Computed values

Q: What does r²SCAN + transition-state theory give for interstitial H in amorphous InGaZnO4 of low density (5.53 g/cm³) (168-atom sample no. 3) (remark: a learned potential made the glass; the activation energy is too high, to judge by measurements)?
A: The activation energy of the defect's diffusivity (charge +1, 100 to 400 °C) is 1.27 eV and the log10 of the diffusivity's Arrhenius prefactor in cm²/s (charge +1, 100 to 400 °C) is -2.4.

Q: What does transition-state theory on rev-vdW-DF2//r²SCAN+rVV10 give for the reaction O-H* + Hf(NMe2)4 → O-Hf(NMe2)3* + HNMe2 (Hf(NMe2)4 = tetrakis(dimethylamido)hafnium) at a full inhibitor layer of acetylacetone (enol) (bound by Hacac + OH* → C5H7O2* + H2O; 2.8 per nm²) on Cu$_{2}$O(100) with 5.6 bridging OH per 100 Å² (model for the native oxide on copper) (1.43 nm² cell, gas at 10 Pa) (remark: not checked against measurements; with estimated vibrations)?
A: The log10 of the net rate per site in s⁻¹, ignoring competing reactions (150 °C) is -30.2, the log10 of the net rate per site in s⁻¹, ignoring competing reactions (250 °C) is -25.5 and the log10 of the net rate per site in s⁻¹, ignoring competing reactions (350 °C) is -22.2.